compound & symmetry & system & method & remark & result \\
\hline
hexagonal Pt8SrBaB2 & P6/mmm & carbon on the boron site (CB), substituted fraction x = 1/6 & DFT (r2SCAN) & - & D(E) averaged from about 0.4 eV below to about 0.4 eV above E_F 0.456 states/eV per atom \\
rhombohedral Pd3Se2(0001) surface & R32 & 13.0 Å thick & MS1 & doubtful: it includes the strain energy of another functional's geometry & surface energy 1.03 J/m^2 \\
monoclinic Sn2In2Ag3 & C2/m & - & DFT (PBEsol) & - & lowest zone-centre optic mode frequency (negative when imaginary) 40.61 1/cm \\
trigonal Ga2Pt2SrBa(11-20) surface & P-3m1 & 6.5 Å thick & r2SCAN+SOC & - & D(E) averaged from about 0.2 eV below to about 0.2 eV above E_F 0.503 states/eV per atom \\
tetragonal CoCr2B2 & P4/mbm & - & DFT (PBEsol) & - & V/N 8.5 A^3/atom \\
monoclinic Mo2WS5Te & Cm & - & DFT (r2SCAN) & doubtful: it includes the strain energy of another functional's geometry & heat of formation -0.82 eV per atom \\
hexagonal CrMo2VN4 & P-6m2 & niobium on the molybdenum site (Nb_{Mo}), substituted fraction x = 1/8 & DFT (PBEsol) & - & D(E) averaged from about 0.4 eV below to about 0.4 eV above E_F 0.459 states/eV per atom \\
tetragonal Zn2Pt2La & I4/mmm & - & PET-OMAD-S (machine-learned potential) & - & B_0 110 GPa \\
KRb3Te2Br8I4 & Pm & - & hybrid DFT (HSE06) & - & V/N 40.6 A^3/atom \\
Ti3Ga & - & (111) film, about 9 Å thick, with Al for the outermost Ga & optB86b-vdW+SOC & - & calculated energy band gap 0.00 eV \\
tetragonal AlCuCr & P4/nmm & cadmium on the aluminum site (CdAl), substituted fraction x = 1/8 & r2SCAN+SOC & - & D(E) averaged from about 0.4 eV below to about 0.4 eV above E_F 0.415 states/eV per atom \\
orthorhombic Ga2Ni4TaSc & Amm2 & - & DFT (r2SCAN) & - & lattice parameter a 7.890 Å; unit-cell parameter b 4.015 Å; c lattice constant 6.954 Å; calculated density 9.048 g/cm^3; average nearest-neighbor distance 2.461 Å; average bond length from Ta to its 8 closest atoms 2.603 Å \\